DFT results

According to DFT-PBEsol, orthorhombic Zn$_{2}$Cd$_{2}$STe$_{3}$ (space group Cmm2, no. 35) has a heat of formation of -0.4 eV atom⁻¹. At the rev-vdW-DF2 level, an atomically thin sheet of monoclinic B$_{2}$NAs (space group C2, no. 5) (2 layers thick) shows an ionization energy of 5.4 eV.